First-principles data

[AMSET without the carriers' screening of phonons (r2SCAN's bands fitted to HSE06's, with spin-orbit coupling)] AlPTe4 in P-42c, temperature: 900, bands: hse06, carriers: electrons, doping: 19: μn at 900 K from AMSET = 11 cm² V⁻¹ s⁻¹, second-best-axis μn at 900 K computed with AMSET = 9 cm² V⁻¹ s⁻¹, relative contribution of polar optical phonons to electron scattering in the pure crystal at 900 K = 94 %, intrinsic electron–polar-phonon scattering rate at 900 K = 233.6 per ps, AMSET carrier mobility at an n-type doping level of 10¹⁹ cm⁻³ and T = 900 K = 10 cm² V⁻¹ s⁻¹, electrical conductivity at an electron concentration of 10¹⁹ cm⁻³ and 900 K (AMSET) = 16 S/cm
[AMSET without the carriers' screening of phonons (r2SCAN's bands fitted to HSE06's, with spin-orbit coupling)] rock-salt lanthanum phosphide in Fm-3m, No. 225, temperature: 900, bands: hse06, carriers: electrons, doping: 19: μn at 900 K from AMSET = 77 cm² V⁻¹ s⁻¹, second-best-axis μn at 900 K computed with AMSET = 77 cm² V⁻¹ s⁻¹, relative contribution of polar optical phonons to electron scattering in the pure crystal at 900 K = 94 %, intrinsic electron–polar-phonon scattering rate at 900 K = 107.0 per ps, AMSET carrier mobility at an n-type doping level of 10¹⁹ cm⁻³ and T = 900 K = 76 cm² V⁻¹ s⁻¹, electrical conductivity at an electron concentration of 10¹⁹ cm⁻³ and 900 K (AMSET) = 503 S/cm
[AMSET without the carriers' screening of phonons (r2SCAN's bands fitted to HSE06's, with spin-orbit coupling)] Rb2BaPb2UO9 in P-3c1, No. 165, temperature: 900, bands: hse06, carriers: electrons, doping: 19: μn at 900 K from AMSET = 6 cm² V⁻¹ s⁻¹, second-best-axis μn at 900 K computed with AMSET = 8 cm² V⁻¹ s⁻¹, relative contribution of polar optical phonons to electron scattering in the pure crystal at 900 K = 95 %, intrinsic electron–polar-phonon scattering rate at 900 K = 425.3 per ps, AMSET carrier mobility at an n-type doping level of 10¹⁹ cm⁻³ and T = 900 K = 5 cm² V⁻¹ s⁻¹, electrical conductivity at an electron concentration of 10¹⁹ cm⁻³ and 900 K (AMSET) = 9 S/cm
[AMSET without the carriers' screening of phonons (r2SCAN's bands fitted to HSE06's, with spin-orbit coupling)] CsGe7P15 in R3m, temperature: 900, bands: hse06, carriers: electrons, doping: 19: μn at 900 K from AMSET = 52 cm² V⁻¹ s⁻¹, second-best-axis μn at 900 K computed with AMSET = 50 cm² V⁻¹ s⁻¹, relative contribution of polar optical phonons to electron scattering in the pure crystal at 900 K = 87 %, intrinsic electron–polar-phonon scattering rate at 900 K = 57.0 per ps, AMSET carrier mobility at an n-type doping level of 10¹⁹ cm⁻³ and T = 900 K = 39 cm² V⁻¹ s⁻¹, electrical conductivity at an electron concentration of 10¹⁹ cm⁻³ and 900 K (AMSET) = 63 S/cm
[AMSET without the carriers' screening of phonons (r2SCAN's bands fitted to HSE06's, with spin-orbit coupling)] alpha-stannous tungstate, temperature: 900, bands: hse06, carriers: electrons, doping: 19: μn at 900 K from AMSET = 1 cm² V⁻¹ s⁻¹, second-best-axis μn at 900 K computed with AMSET = 1 cm² V⁻¹ s⁻¹, relative contribution of polar optical phonons to electron scattering in the pure crystal at 900 K = 89 %, intrinsic electron–polar-phonon scattering rate at 900 K = 819.6 per ps, AMSET carrier mobility at an n-type doping level of 10¹⁹ cm⁻³ and T = 900 K = 1 cm² V⁻¹ s⁻¹, electrical conductivity at an electron concentration of 10¹⁹ cm⁻³ and 900 K (AMSET) = 2 S/cm
[AMSET without the carriers' screening of phonons (r2SCAN's bands fitted to HSE06's, with spin-orbit coupling)] Lu2Al3C3N in P63/mmc, No. 194, temperature: 900, bands: hse06, carriers: electrons, doping: 19: μn at 900 K from AMSET = 22 cm² V⁻¹ s⁻¹, second-best-axis μn at 900 K computed with AMSET = 28 cm² V⁻¹ s⁻¹, relative contribution of polar optical phonons to electron scattering in the pure crystal at 900 K = 98 %, intrinsic electron–polar-phonon scattering rate at 900 K = 219.1 per ps, AMSET carrier mobility at an n-type doping level of 10¹⁹ cm⁻³ and T = 900 K = 21 cm² V⁻¹ s⁻¹, electrical conductivity at an electron concentration of 10¹⁹ cm⁻³ and 900 K (AMSET) = 34 S/cm
[AMSET without the carriers' screening of phonons (r2SCAN's bands fitted to HSE06's, with spin-orbit coupling)] TlCuHfS3 in Cmcm, temperature: 900, bands: hse06, carriers: electrons, doping: 19: μn at 900 K from AMSET = 3 cm² V⁻¹ s⁻¹, second-best-axis μn at 900 K computed with AMSET = 1 cm² V⁻¹ s⁻¹, relative contribution of polar optical phonons to electron scattering in the pure crystal at 900 K = 97 %, intrinsic electron–polar-phonon scattering rate at 900 K = 638.5 per ps, AMSET carrier mobility at an n-type doping level of 10¹⁹ cm⁻³ and T = 900 K = 3 cm² V⁻¹ s⁻¹, electrical conductivity at an electron concentration of 10¹⁹ cm⁻³ and 900 K (AMSET) = 5 S/cm
[AMSET without the carriers' screening of phonons (r2SCAN's bands fitted to HSE06's, with spin-orbit coupling)] BiInSnGeTe6 in P-3, No. 147, temperature: 900, bands: hse06, carriers: electrons, doping: 19: μn at 900 K from AMSET = 32 cm² V⁻¹ s⁻¹, second-best-axis μn at 900 K computed with AMSET = 37 cm² V⁻¹ s⁻¹, relative contribution of polar optical phonons to electron scattering in the pure crystal at 900 K = 96 %, intrinsic electron–polar-phonon scattering rate at 900 K = 130.7 per ps, AMSET carrier mobility at an n-type doping level of 10¹⁹ cm⁻³ and T = 900 K = 30 cm² V⁻¹ s⁻¹, electrical conductivity at an electron concentration of 10¹⁹ cm⁻³ and 900 K (AMSET) = 49 S/cm